Simulation summary

* one O2 molecule on suspended single-layer hexagonal BN containing a triangular four-atom vacancy, one N and its three neighbours removed, with 6 edge atoms each passivated by a single H, bound by physisorption: HSE06-D3(BJ) on r2SCAN+rVV10 geometries net magnetic moment 2 μ_B, calculated band gap at Γ for a periodic sheet of 74 atoms 2.55 eV
* indium zinc oxide (amorphous, 1 In per 5 Zn), Zn atom (bonded to 4 O; 3.70 Å from the defect) at an O vacancy holding one H (charge -1; as H on metal; the missing O was bonded to 2 In and 2 Zn; nearest metals Zn at 1.8 Å, Zn at 2.0 Å, In at 2.3 Å, In at 2.7 Å and Zn at 3.4 Å): DFT-r2SCAN (remark: such values missed their lab check; a learned potential made the glass; it may ionize in a larger cell; metals trap two of the electrons, and in HSE06 such forms are almost never as stable as charge +1; the sign means little, as η is near 1) electric quadrupole interaction constant C_Q(⁶⁷Zn) -20.3 MHz, EFG tensor asymmetry 0.90
* Cu(111) (clean), band of the antisymmetric Si-C stretch of CH3 bonded to Si (mixed with the rock of CH3 bonded to Si; 2 modes per cell) at the reacting site after the step SiMe3(NMe2) → SiMe3* + NMe2*, A_cell = 0.9 nm²: r2SCAN+rVV10 (remark: such values missed their lab check in r2SCAN+rVV10; the product may have lower forms) intensity-weighted harmonic frequency ΣI_iω_i/ΣI_i 669 cm-1, ν̃_harm with H replaced by ²H 557 cm-1
* H2O adsorbed on bare β-Si3N4(0001), coverage 0.67 per nm², reacted: split into OH (on Si) and H (on N), 1 O-H bond opened: r2SCAN+rVV10 (remark: the surface is metastable, as it has a lower form) E_ads,nl (nonlocal dispersion part of the adsorption energy) -0.11 eV
* the gas-phase oxidative addition IrCl3 + CH3CH2I → Ir(C2H5)Cl3I: ωB97X-D3(BJ) (remark: the path may end in a higher isomer of the product) entropy of reaction at 298 K and 1 bar -196.2 J/(mol K), change in zero-point energy on reaction 2.4 kJ mol⁻¹
* dried amorphous SiO2, with strained, exposed Si and 1.4 free OH per nm², reaction O-H* + InMe3 → O-InMe2* + CH4 (first ligand exchange), lateral cell size 1.45 nm²: HSE06-D3(BJ)//r2SCAN+rVV10 with a ωB97M-V cluster correction (remark: r2SCAN+rVV10 missed its lab check on barriers; may bind too strongly, as part of the slab is held; one patch of a glass that a learned potential made) transition-state energy above the adsorbed reactants 0.65 eV, overall kinetic barrier (largest E_later − E_earlier over all pairs of states, counting desorption) 0.65 eV
* V_O–S complex near the a-Al2O3/β-Ga2O3(-201) interface, at a depth of 1.1 Å in amorphous Al2O3 from interface 1: HISS (remark: one site in one model; the passivant doesn't stay bonded at the defect; includes a wider rearrangement of the stack; the same calculation in HSE06 missed its lab check) thermodynamic transition level ε(+4/+2) relative to the β-Ga2O3 VBM 2.53 eV
* gas-phase dissociation HfCl2(NEtMe) → HfCl(NEtMe) + Cl: CCSD(T)//ωB97X-D3(BJ) (remark: not checked against measurements; the spin-orbit correction may lower a closed shell slightly too much) dissociation energy at 0 K 5.04 eV
* indium zinc oxide (amorphous, 5 In per 1 Zn), In atom (neighbours O at 2.04, 2.04 and 2.15 Å; nearest metal Zn at 3.13 Å; 2.71 Å from the defect) with the most spin in its sphere at an O vacancy holding one H (charge 0; as H on metal; the missing O was bonded to 4 In; nearest metals In at 1.8 Å, In at 2.4 Å, In at 2.7 Å, In at 2.7 Å and Zn at 3.4 Å): HSE06 on r2SCAN geometries (remark: a learned potential made the glass; it may ionize in a larger cell; this form is never the stable one in HSE06) s-like net spin within the atom's PAW radius 0.128 electrons, p-electron spin moment of the atom within its PAW sphere 0.091 electrons, nd↑ − nd↓ in the atom's PAW sphere 0.004 electrons
* rhombohedral lanthanum aluminium oxide, F replacing O next to the H interstitial, in the q = 0 charge state: DFT-r2SCAN (remark: such values missed their lab check) initial-state O 1s core-level binding energy shift relative to the pristine crystal for an atom 2.9 Å from the defect center (higher value of 2 inequivalent site types at that distance) 0.00 eV, initial-state shift in O 1s core-electron binding energy (ΔCEBE) from its perfect-crystal value, for a single atom 3.2 Å from the defect center -0.30 eV, initial-state shift in O 1s core-electron binding energy (ΔCEBE) from its perfect-crystal value, for a single atom 5.3 Å from the defect center -0.19 eV
* HfO2(-111) (monoclinic, hydroxylated, terminal OH 2.3/nm², bridging OH 2.3/nm²), band of the O-H stretch of OH bonded to Hf (one mode per cell) at the reacting site before the step O-H* + AlMe3 → O-AlMe2* + CH4, A_cell = 1.3 nm²: r2SCAN+rVV10 (remark: such values missed their lab check in r2SCAN+rVV10) harm. freq. 3809 cm-1, 0→1 transition wavenumber (Morse oscillator estimate) 3623 cm-1, ν̃_harm with H replaced by ²H 2772 cm-1
* reaction TiBr4* → TiBr3* + Br* on Al-terminated γ-TiAl(110) precovered with 6.6 C2H5 per nm², lateral cell area: 1.37 nm²: optB88-vdW//rev-vdW-DF2 (remark: the same calculation in rev-vdW-DF2 missed its lab check on clean surfaces' barriers; the surface itself rearranges; the program warned about an electronic state; the barrier may be too high, as the path starts above the reactants' lowest state; the layer rearranges into a higher form than its reference, and a lower one may exist; may include a further rebuilding of the surface) energy barrier for the surface reaction from the adsorbed initial state 2.10 eV
* cobalt disilicide (CoSi2) [Fm-3m], one H atom captured by the Si monovacancy, H coordination: 1 Si + 2 Co: DFT-r2SCAN closest H-Si contact 1.70 angstrom, closest H-Co contact 1.73 angstrom, H–vacancy distance (vacancy on the nearest ideal Si site) 1.06 angstrom
* Ru(0001) (clean surface), C atom (bonded to 3 H and C, and to Ru of the surface) of intact adsorbed Ru(acac)3, θ = 0.63 nm⁻²: RPBE ΔSCF on r2SCAN+rVV10 geometries (remark: its lab check passed, but had no case like this; partly dissociated, with a bond stretched by over 18%) BE(C 1s) relative to the Fermi edge with single-line experimental calibration 284.90 eV
* bare RuAl (110) substrate, C atom (bonded to H and 2 C, and to Ru of the surface; one of 4 alike) of intact adsorbed benzotriazole, θ = 1.00 nm⁻²: RPBE ΔSCF on r2SCAN+rVV10 geometries (remark: not checked against measurements) core-level C 1s binding-energy shift (relative to C bonded to H and 2 C in gaseous benzotriazole, a mean over 4 such atoms, after adding the adsorbate-free surface's work function) -1.49 eV
* a-InGaZnO4 (low density, 4.75 g/cc), O atom (neighbours Ga at 1.90 Å (which has 5 O), Zn at 1.92 Å (4 O), In at 2.12 Å (5 O)), defect-free, melt-quenched sample 5, broadened by 1 eV, energy scale aligned to the experimental peak of ZnO: r2SCAN with a full core hole (remark: not checked against measurements; a learned potential made the glass) peak absorption cross section at the oxygen K edge (1st peak out of 3) 1.13 Mb, oxygen K-edge photoabsorption cross section at peak 2 of 3 0.81 Mb, peak absorption cross section σ_peak at the oxygen K edge (3rd peak out of 3) 0.45 Mb
* otherwise H-passivated Si(110) surface, reaction SnCl3* + H* → SnCl2* + HCl(g) (elimination from an adsorbed fragment; the group's Cl leaves with the other site's H, and its Sn atom bonds to that site) at two bonded surface atoms (Ge-SnCl3 and Ge-H), lateral cell size 1.25 nm²: HSE06-D3(BJ)//r2SCAN+rVV10 (remark: not checked against measurements; no saddle was found) barrier height ΔE‡ 2.12 eV, overall kinetic barrier (largest E_later − E_earlier over all pairs of states, counting desorption) 2.12 eV
* ordered In0.25Al0.75As [P-43m], Li interstitial, alloy with ordered site occupancies, growth conditions best suited to forming the defect, μ_Li − μ_Li(elemental) = -0.92 eV: r2SCAN with HSE06 band edges (remark: a lower state may be missing; not checked against measurements) defect formation energy at the valence band maximum (q = +1) -0.61 eV, ΔHf (EF = E_VBM + Eg/2) 0.46 eV
* La/K co-doped perovskite SrZrO3 (1 La_Sr + 1 K_Sr per 8 f.u.), most stable configuration found, stress-free, Pm symmetry, pseudocubic setting (a ≤ b ≤ c): r2SCAN+rVV10 (remark: not checked against measurements) lattice parameter a 4.098 angstrom, b lattice parameter 4.098 angstrom, lattice constant c 4.109 angstrom, cell volume per formula unit 69.01 Å³, mean bridging-anion bond angle between neighbouring octahedra 156.1 deg, largest departure of a unit-cell angle from 90° 0.4 deg
* indium gallium oxide (amorphous, 1 In per 5 Ga), O atom (bonded to 1 In and 2 Ga; 3.97 Å from the defect) at an O vacancy holding one H (charge -1; as H on metal; the missing O was bonded to 3 Ga; nearest metals Ga at 2.0 Å, Ga at 2.2 Å, Ga at 2.2 Å, Ga at 3.4 Å and In at 3.5 Å): DFT-r2SCAN (remark: such values missed their lab check; a learned potential made the glass; it may ionize in a larger cell; metals trap two of the electrons, and in HSE06 such forms are almost never as stable as charge +1) NQCC C_Q for ¹⁷O 4.81 MHz, EFG tensor asymmetry 0.23
* hydroxylated α-Al2O3(0001) with 15.3 bridging OH per nm², reaction O-Ta(NtBu)(NEt2)2* + H2O → O-Ta(NtBu)(NEt2)(OH)* + HNEt2 (co-reactant's ligand exchange; following O-H* + Ta(NtBu)(NEt2)3 → O-Ta(NtBu)(NEt2)2* + HNEt2; the grafted Ta is bonded to one O and two OH of the surface), lateral cell size 1.37 nm²: transition-state theory on rev-vdW-DF2//r2SCAN+rVV10 (remark: r2SCAN+rVV10 missed its lab check on barriers; a higher saddle may lie on the way; a lower path may exist) log10(kf/s⁻¹) at 300 °C starting from the adsorbed pre-reaction complex 1.6, log10(kf/s⁻¹) at 400 °C starting from the adsorbed pre-reaction complex 3.2
* hydroxylated wurtzite ZnO(0001) (5.6 bridging OH/nm²), O atom (in C10H14InO4; bonded to C and In; one of 4 alike) of the adsorbed product of the step O-H* + In(acac)3 → O-In(acac)2* + Hacac, θ = 0.92 nm⁻²: r2SCAN on r2SCAN+rVV10 geometries (remark: the slab has an unscreened polarization field; the product may have lower forms) O Bader charge (ground state) -1.22 e, final-state Bader charge of O, including the core-hole charge -0.73 e, increase in the adsorbate's Bader electron population with the core hole (an overestimate of the charge transfer) 0.16, highest minus lowest initial-state O 1s core-level shift (CLS) among like atoms 0.27 eV
* polar orthorhombic (Pca21) HfO2 with Y on 12.5% of the cation sites and compensating vacancies on 3.12% of the O sites, clamped to the polar phase's (001) plane at 0% biaxial strain, in its own lowest orientation, one quasi-random Hf28Y4O62 cell: DFT (LDA) (remark: not checked against measurements) total energy difference with respect to the Pca2_1 ferroelectric film 0.0 meV per formula unit
* HCl-mediated Al–P bond scission in the AlP model cluster Al(OH)2(H2O)-PH2 in water, reactants plus 3 explicit H2O, preformed etchant complex conc. 1 M, incoming group attaches to the metal first: PBE0-D3(BJ)/SMD//B3LYP-D4 (remark: this method missed its lab check; the change with temperature is unreliable; the metal has fewer neighbors than in many solids, so may react far more easily than its film; the metal may hold too few waters; ωB97M-V's barriers on metals are below measured ones) log10 of the per-bond transition state theory rate in s⁻¹ at 80 °C with 1 M preformed etchant complex 7.2
* C [Fd-3m], Ti on C's site, net spin 0 μB at charge 0 and 1 μB at charge -1: HSE06 + one-dimensional multiphonon theory (remark: from an extrapolated curve; depends on where the coupling is taken; such values missed their lab check badly, and real capture can be far faster) electron capture cross section by direct multiphonon emission at 300 K for the defect in charge state 0 7.1e-17 cm², electron capture cross section by direct multiphonon emission at 150 K for the defect in charge state 0 3.7e-17 cm², electron capture cross section by direct multiphonon emission at 450 K for the defect in charge state 0 1.3e-16 cm², nonradiative electron capture coefficient at 300 K, direct multiphonon emission, for a center initially in charge state 0 1.2e-09 cm³/s, thermal activation energy of σn near 300 K, electron capture at q = 0 0.04 eV
* cubic calcium difluoride, O hopping between interstitial positions, path: the lowest for long-range travel, charge 0: DFT-r2SCAN (remark: a rival form or path lies close; not checked against measurements) migration energy Em at ΔV/V0 = -1.5% (hydrostatic) 0.397 eV, migration energy Em at ΔV/V0 = +1.5% (hydrostatic) 0.292 eV, activation energy for migration in the most favorable orientation, (001) biaxial strain of -2% 0.399 eV, activation energy for migration in the most favorable orientation, (001) biaxial strain of +2% 0.225 eV, activation energy for migration in the most favorable orientation, uniaxially stressed along [110] to -1% strain 0.338 eV, activation energy for migration in the most favorable orientation, uniaxially stressed along [110] to +1% strain 0.323 eV
* zinc blende ZnS [F-43m], Au replacing Zn, most stable geometry for each charge state: DFT-r2SCAN (remark: not checked against measurements) P_min (q = 0), lowest principal value of the elastic dipole tensor Pij (P > 0 for expansion) 0.3 eV, P2 (q = 0), elastic dipole tensor eigenvalue with P1 ≤ P2 ≤ P3 (positive for expansion) 3.0 eV, largest eigenvalue of the defect force-dipole tensor at charge 0 (positive when the defect expands the lattice) 5.0 eV
* hydroxylated monoclinic ZrO2(-111) surface (4.5 bridging OH/nm²), intact adsorbed SiH3(NiPr2), θ = 0.75 nm⁻²: r2SCAN on r2SCAN+rVV10 geometries (remark: a bond of the surface opens) ΔE_vac relative to the adsorbate-free surface 0.06 eV
* (100) surface of HfF4, ligand transfer F* + GaCl3 → Cl* + GaFCl2, which hands Cl to a top Hf atom (originally bonded to 6 F), A = 1.52 nm² per surface cell: transition-state theory on rev-vdW-DF2//r2SCAN+rVV10 (remark: r2SCAN+rVV10 missed its lab check on barriers; a higher saddle may lie on the way; the products lie above the transition state) lg(r/s⁻¹) per free surface site at 250 °C, starting from the gas at a pressure of 1 Torr 4.2, lg(r/s⁻¹) per free surface site at 350 °C, starting from the gas at a pressure of 1 Torr 3.5, log10 of the rate coefficient in s⁻¹ for crossing the activation barrier from the adsorbed state, 150 °C 6.7, log10 of the rate coefficient in s⁻¹ for crossing the activation barrier from the adsorbed state, 250 °C 7.7, log10 of the rate coefficient in s⁻¹ for crossing the activation barrier from the adsorbed state, 350 °C 8.4
* the aqueous cleavage of the Si-H bond of Si(SiH3)(OH)2-H (a cluster model of silicon) by OH⁻ with N(CH3)4⁺, 3 further explicit waters, etchant at 1 mol/L, its parts already together, associative path: LC-ωPBE-D3(BJ)/SMD//B3LYP-D4 (remark: this method missed its lab check; the change with temperature is unreliable) log10 of the per-bond transition state theory rate in s⁻¹ at 80 °C with 1 M preformed etchant complex 6.1
* reaction Al(N(CH3)2)3* → Al(N(CH3)2)2* + N(CH3)2* on Al/Ni-terminated NiAl(110) precovered with 1.2 iPr-dad per nm², 1.64 nm² cell, iPr-dad: 1,4-diisopropyl-1,4-diazabutadiene: RPBE//rev-vdW-DF2 coverage-induced shift of the transition-state energy from its clean-surface value, both relative to the gas phase 2.04 eV
* one Sc atom on free-standing pristine monolayer 1T-HfS2, where it lands: r2SCAN+rVV10 net atomic charge of Sc from Bader analysis 1.61 e, shortest scandium–sulfur distance 2.39 angstrom, shortest scandium–hafnium distance 3.38 angstrom